According to DFT (r2SCAN), the Cl-doped (10-11)[1-210] symmetric tilt GB in hcp Ru (solute concentration at the boundary of 1 atom/0.66 nm²) (remark: not checked against measurements) has a surface segregation energy from a substitutional site in bulk Ru, solute left at its as-cleaved site (negative if bound) of -5.43 eV.